When a surface Zr atom (bonded to 6 O, and to F and C of the adsorbate; 1.2 Å below the adsorbate-free surface's top heavy atom) beside reacted hexafluorobutadiene (split into C4F4 (on O and Zr) and 2 × F (on Zr)) on bare monoclinic ZrO2(-111) (coverage 0.75 per nm²) is calculated with HSE06 ΔSCF on r2SCAN+rVV10 geometries (remark: its lab check passed, but had no case like this; other products may be lower; less sure for a transition metal in a compound), the Zr 3d5/2 core-level shift with respect to the substrate line is 0.03 eV.
We ran r2SCAN ΔSCF on r2SCAN+rVV10 geometries on a Zr atom (in Cl3Zr; bonded to 3 Cl, and to O of the surface) of reacted ZrCl4 (split into Cl3Zr (on O) and Cl (on Si)) on amorphous SiO2 with 4.1 Si-CH3 per nm² (coverage 0.69 per nm²) (remark: not checked against measurements; one small patch, and a learned potential made the glass; other products may be lower; less sure for a transition metal in a compound) and found that its shift in Zr 3d5/2 core ionisation energy relative to zirconium attached to 4 Cl in ZrCl4 gas is -1.48 eV, its initial-state part of BE(Zr 3d5/2) − BE(3d5/2 of Zr bonded to 4 Cl in ZrCl4 gas) is -0.92 eV and its final-state contribution to the Zr 3d5/2 core-level shift relative to Zr bonded to 4 Cl in gas-phase ZrCl4 is -0.56 eV.
We ran PBEsol ΔSCF on r2SCAN+rVV10 geometries on a Zr atom (in C8H25N4Zr; bonded to 4 N, and to O of the surface) of reacted Zr(NMe2)4 (turned into C8H25N4Zr (with H from the slab, on O)) on Si(100)-(2×1) with every dimer capped by one OH and one H, the OH groups aligned on one side of the row (adsorbed at a surface density of 0.85 × 10¹⁴ per cm²) (remark: not checked against measurements; other products may be lower; less sure, as electrons probably drifted into a level that the hole pulls down; less sure for a transition metal in a compound) and found that its core-level Zr 3d5/2 binding-energy shift (relative to Zr bonded to 4 N in gaseous Zr(NMe2)4) is -0.17 eV.